PET-MAD-S 1.6 (machine-learned potential) predicts that Mo2O3 (R-3c) (+0.5% uniaxial strain along [11-20]) has a lowest zone-centre optic mode frequency (negative when imaginary) of 197.7 cm-1.
PBEsol predicts that tetragonal Re₂NbZr (P4/mmm) (+1.12% shear strain between [100] and [001]) has a lowest zone-centre optic mode frequency (negative when imaginary) of 126.3 cm-1.
HSE06 gives TiNH (F-43m) (remark: doubtful) a lowest zone-centre optic mode frequency (negative when imaginary) of 86.57 cm-1.
MACE-MPA-0 (machine-learned potential) gives Ta2Pb2CGe3 (Pmm2) a lowest zone-centre optic mode frequency (negative when imaginary) of -75.82 cm-1.